Calculated properties

1. ordered PbZr0.5Ti0.5O3 [R3m, rhombohedral], Ce-on-Pb substitution, on the 3a site with 9 O neighbours at a mean 2.77 Å, in the growth that favours it most, with chemical potentials relative to the elements of -6.18 eV for Ce and 0 eV for Pb: r2SCAN with HSE06 band edges (remark: not checked against measurements) E_form at the VBM (q = +2) -3.22 eV, E_form at the VBM (q = +1) -1.62 eV, formation energy with the Fermi level at midgap 0.32 eV
2. Br/TiSi(210) (atomic adlayer, Si-terminated substrate, b < c < a), 0.97 nm² cell: optB88-vdW//rev-vdW-DF2 (remark: not checked against measurements; at best metastable in rev-vdW-DF2; may be far too high, as forms that rebuild the surface were set aside) mean formation energy per adsorbate at 12.3 per nm², against Br2(g) -0.96 eV
3. the aqueous cleavage of the Si-N bond of SiH(NH2)2-NHSiH3 (a cluster model of hydrogen-rich nitride or polysilazane) by H3PO4, 3 further explicit waters, etchant at 1 mol/L, associative path: PBE0-D3(BJ)/SMD//B3LYP-D4 (remark: this method missed its lab check; probably overstates the barrier, as another protonated group would leave first; ωB97M-V's Si-N barriers are far below those from measured etch rates) effective activation Gibbs energy at 25 °C (maximum rise above the lowest preceding minimum, reactants included) 23.9 kJ mol⁻¹, decadic logarithm of the Eyring–Polanyi rate per bond in s⁻¹ at 25 °C with etchant at 1 mol dm⁻³ 8.6
4. gas-phase dissociative electron attachment e⁻ + HfEt(NMe2)3 → HfEt(NMe2)2⁻ + NMe2: r2SCAN-D4//ωB97X-D3(BJ) (remark: not checked against measurements) thermodynamic threshold energy at 0 K 3.81 eV
5. gas-phase reaction Ge(dmamp)2 + H2O → Ge(OH)(dmamp) + Hdmamp, dmamp: 1-dimethylamino-2-methyl-2-propoxo: transition-state theory on PBE0-D3(BJ) (remark: not checked against measurements; the barrier from the reactants' complex may be much higher) log10 of the effective first-order rate constant in s⁻¹ for 100 Pa of coreactant at 200 °C -3.9, log10 of the effective first-order rate constant in s⁻¹ for 100 Pa of coreactant at 300 °C -2.9, log10 of the effective first-order rate constant in s⁻¹ for 100 Pa of coreactant at 400 °C -2.1
6. gallium arsenide (GaAs), Cu interstitial, charge +1, no free-carrier scattering, 1e20 defects/cm³: PBEsol (partly with r2SCAN force constants) + T-matrix and Boltzmann transport (remark: the same calculation in r2SCAN missed its lab check on dopants that give free carriers; the defect's scattering is probably a little low; rough, as an atom is too loosely held to be harmonic; rough, as it relaxed to another structure than r2SCAN's; that move may be an artifact of one k-point) avg. phonon-defect relaxation rate 1/τ_def (f = 0.5 THz) 0.12 ns⁻¹, avg. phonon-defect relaxation rate 1/τ_def (f = 1 THz) 30 ns⁻¹, avg. phonon-defect relaxation rate 1/τ_def (f = 1.5 THz) 35 ns⁻¹, avg. phonon-defect relaxation rate 1/τ_def (f = 2 THz) 65 ns⁻¹, avg. phonon-defect relaxation rate 1/τ_def (f = 3 THz) 73 ns⁻¹, avg. phonon-defect relaxation rate 1/τ_def (f = 4 THz) 12 ns⁻¹
7. gaseous c-C3H6⁺, doublet, cation of: cyclopropane: ωB97X-D3(BJ) Hirshfeld q_min(CH2) 0.23 e, highest Hirshfeld charge on any CH2 group 0.38 e, lowest Hirshfeld group spin population ρ_s(CH2) 0.12, highest Hirshfeld spin density on any one CH2 group 0.44
8. p(2×2) asymmetric-dimer reconstruction of clean Si(100), O atom (bonded to C, and to Si of the surface) of intact adsorbed CO2, coverage 0.85 per nm²: HSE06 ΔSCF on r2SCAN+rVV10 geometries O 1s binding energy (referenced to the vacuum level of the adsorbate-free surface, calibrated to one measured line) 536.43 eV